Simulation summary

gas-phase NiCl2 + SiF2 → Ni(SiClF2)Cl insertion intermediate, triplet, with both the old and the new bonds; PW6B95-D3(BJ)//ωB97X-D3(BJ) (remark: not checked against measurements); H_rel (298 K, separated reactants as zero) -103.0 kJ/mol
intermediate of the gas-phase ligand exchange Ru(acac)2(CO)2 + BH3 → RuH(acac)(CO)2 + BH2OC(CH3)(CHC(CH3)(O)), singlet, with both the old and the new bonds; acac: acetylacetonate; r2SCAN-D4//ωB97X-D3(BJ) (remark: not checked against measurements); H_rel (298 K, separated reactants as zero) -101.2 kJ/mol
the product complex of the gas-phase silylation SnCl2 + Si2Cl6 → Sn(SiCl3)Cl + SiCl4, singlet; PBE0-D3(BJ)//ωB97X-D3(BJ) (remark: not checked against measurements); H_rel (298 K, separated reactants as zero) 7.1 kJ/mol
intermediate of the gas-phase ligand exchange Ni(EtCp)2 + Al(CH3)3 → Ni(EtCp)(CH3) + Al(EtCp)(CH3)2, triplet, with both the old and the new bonds; PBE0-D3(BJ)//ωB97X-D3(BJ) (remark: not checked against measurements); H_rel (298 K, separated reactants as zero) 2.5 kJ/mol